Compound	Symmetry	System	Functional	Remark	Result
reduced-density amorphous InGaZnO$_{4}$ (ρ = 5.53 g cm⁻³)	-	O atom (bonded to 3 In; 3.23 Å from the defect) at an O vacancy (charge 0; the missing O was bonded to 2 In and 2 Zn; nearest metals In at 1.6 Å, In at 1.9 Å, Zn at 2.4 Å, Zn at 3.1 Å and Ga at 3.6 Å)	LAK on r²SCAN geometries	such values missed their lab check; a learned potential made the glass	C_Q (e²qQ/h) of ¹⁷O 3.77 MHz
an In dangling bond (backed by two P and one O) near the interface of Al2O3 on In-terminated InP(001)	-	0.5 Å into the InP from interface 1, the upper cation-terminated (001) face of InP against Al2O3, total charge 0, reaction: In• + H2 → In-H + H	r²SCAN+rVV10	one path at one site in one model; the released atom ends up bonded, not free; not checked against measurements	E$_{a}$,fwd 1.18 eV
Pt2Al3	P-3m1	-	r²SCAN with spin–orbit coupling + Boltzmann transport	the same calculation in r2SCAN missed its lab check	ρ$_{a}$(295 K), phonon-limited 5.53 μΩ·cm; electrical resistivity due to phonon scattering at 295 K, current along c 11.3 μΩ·cm; orientationally averaged phonon-limited resistivity at 295 K 6.67 μΩ·cm
amorphous Al2O3 on amorphous SiO2	-	O atom (bonded to 3 Al at 1.76 to 1.92 Å; 2.5 Å from the defect's centre; 3.7 Å into the amorphous Al2O3 from the interface) at interstitial H (charge -1; 5.4 Å into the amorphous Al2O3 from the interface) in a stack	PBEsol ΔSCF on HSE06 geometries	atoms' shifts narrowly missed their lab check; one small model of the interface; includes a wider rearrangement of the stack; atoms move off their sites	O 1s BE shift (reference: mean peak position inside the amorphous Al$_{2}$O$_{3}$, defect absent) -0.79 eV; initial-state component of the O 1s binding-energy shift, referenced to the average peak position inside the pristine a-Al$_{2}$O$_{3}$ -0.71 eV; final-state contribution to the O 1s core-level shift relative to the mean line inside defect-free amorphous Al$_{2}$O$_{3}$ -0.08 eV
4H-SiC	P6$_{3}$mc	C-F pair (C$_\text{Si}$–F$_\text{C}$), 4H polytype, charge +3, Cs symmetry, atom: the defect's F, with 3 Si as neighbours	r²SCAN	-	Einstein wavenumber ν̃_E in the stiffest direction with the remaining atoms held fixed 307 cm^-1; middle principal Einstein frequency of the atom with the rest of the lattice held fixed 243 cm^-1; Einstein-oscillator wavenumber ν̃_E for one atom vibrating along its axis of smallest force constant in an otherwise rigid lattice 231 cm^-1
diamond cubic Si	Fd-3m	N on Si's site next to Pt on Si's site, charge 0, spin 1/2, about C1 symmetry, nucleus: Si with 1 Pt at 2.34 Å and 3 Si at 2.35 to 2.40 Å, 2.34 Å from the atom with the most spin	r²SCAN on HSE06 geometries	this charge is never the stable one	Voronoi atomic spin population ρ 0.071 electrons
SrTiO$_{3}$–SrZrO$_{3}$ perovskite superlattice with (111) orientation	-	cation planes per layer: 1/3, stress: 0, space group: P21/c, axes: pseudocubic, a ≤ b ≤ c	r²SCAN+rVV10	this method missed its lab check; omits the quantum motion that keeps real SrTiO3 non-polar	frequency of the soft mode polarized along a 120 cm^-1; soft-mode frequency ω$_{s}$ in the b direction 194 cm^-1; soft phonon frequency for polarization along c 194 cm^-1; soft-mode fraction of the ionic dielectric constant along a 0.28; fraction of the b-axis ionic permittivity due to the soft mode 0.20; relative contribution of the soft mode to the lattice dielectric constant along c 0.20
bixbyite In2O3	Ia-3	C on O's site next to interstitial H, charge +1, C1 symmetry, local vibrational mode: the highest of 6, mainly a stretch of C-H	r²SCAN	the neighbours' giving way would lower it by roughly 1%	single-mode anharmonic fundamental ν$_{01}$ 2707 cm^-1; first overtone ν$_{02}$ (anharmonic) 5276 cm^-1; anharmonic fundamental frequency with H replaced by D 2008 cm^-1; anharmonic isotopic frequency ratio ν_H/ν$_{D}$ 1.348; relative anharmonic shift from the harmonic wavenumber -5.0 %
N$_{2}$ on unpassivated, bare Ir(111)	-	adsorbed as the whole molecule, 0.98 per square nanometre	RPBE	the same calculation in r2SCAN+rVV10 missed its lab check	E$_{slab}$+ads − E$_{slab}$ − E$_{ads}$,free -0.14 eV
the gas-phase dissociation SF3⁺ → SF2 + F⁺	-	-	ωB97M-V//ωB97X-D3(BJ)	not checked against measurements	dissociation energy at 0 K 11.62 eV
elementary step MoO$_{2}$Cl$_{2}$* + Si* ⟶ MoO$_{2}$Cl* + SiCl* on Si-precovered Mo(110) at 16.9 Si per nm²	-	A = 1.12 nm²	RPBE//rev-vdW-DF2	the clean surface's value is doubtful	coverage-induced shift of the transition-state energy from its clean-surface value, both relative to the gas phase 3.12 eV
hydroxylated monoclinic HfO2(-111), with 2.3 terminal OH and 2.3 bridging OH per nm²	-	N atom (in C6H18HfN3; bonded to 2 C and Hf, and to Hf of the surface; one of 2 alike) of the adsorbed product of the step O-H* + HfCp(NMe2)3 → O-Hf(NMe2)3* + CpH, coverage 0.76 per nm²	PBEsol ΔSCF on r²SCAN+rVV10 geometries	its lab check passed, but had no case like this; the product may have lower forms	N 1s core-electron binding energy (CEBE) from the adsorbate-free substrate's vacuum level on a scale anchored to one measured line 403.23 eV